Calculated properties

| compound | space group | case | theory | remark | result |
|---|---|---|---|---|---|
| V2N | P-31m | Rh on V's site | optB86b-vdW on r²SCAN geometries | not checked against measurements | dissolution energy of Rh with elemental bulk Rh and V as reference states 2.27 eV |
| cubic ruthenium monosilicide | Pm-3m | one He atom captured by the Si monovacancy, He neighbors: 8 Ru + 6 Si, incl. vacancy formation energy, μ(He) from He(g), μ(Si) from elemental Si | RPBE on rescaled r²SCAN geometries | not checked against measurements | E_sol (no ZPE) 2.14 eV; solution energy including r2SCAN zero-point energy 2.23 eV |
| hexagonal titanium silicocarbide | P63/mmc | In interstitial | optB86b-vdW on r²SCAN geometries | not checked against measurements; it pushes an atom of Si off its site | solution energy of In relative to bulk In 2.08 eV |
| hexagonal tantalum diboride | P6/mmm | substitutional Ga impurity at the Ta site | DFT-r2SCAN | not checked against measurements; the ideal crystal is unstable in this method | dissolution energy of Ga with elemental bulk Ga and Ta as reference states 4.20 eV |
| additional Ni atom in F-doped silica glass (SiOF) with 7% F | - | q = 0, average of the lowest-energy sites of the cells | DFT-r2SCAN | not checked against measurements; the glass is a bond-switching model | solution energy relative to bulk Ni 3.45 eV; dissolution energy with respect to a free Ni atom -1.14 eV |
| orthorhombic iridium monosilicide | Pnma | substitutional Ni impurity at the Ir site, chemical-potential range limited by precipitation of the pure elements or by vacancies forming spontaneously, without other compounds as competing phases | RPBE on r²SCAN geometries | not checked against measurements | heat of solution of bulk nickel at the Ir-rich limit 0.07 eV; heat of solution of bulk nickel at the Si-rich limit -1.26 eV |
| hexagonal zirconium diboride | P6/mmm | substitutional Ir impurity at the Zr site, chemical-potential range limited by precipitation of the pure elements or by vacancies forming spontaneously, without other compounds as competing phases | DFT-r2SCAN | not checked against measurements; may not be converged with the cell's size | heat of solution of bulk iridium at the Zr-rich limit 5.46 eV; heat of solution of bulk iridium at the B-rich limit 2.26 eV |
| orthorhombic titanium monosilicide | Pnma | substitutional W impurity at the Si site | RPBE on r²SCAN geometries | not checked against measurements | dissolution energy of W with elemental bulk W and Si as reference states 3.10 eV |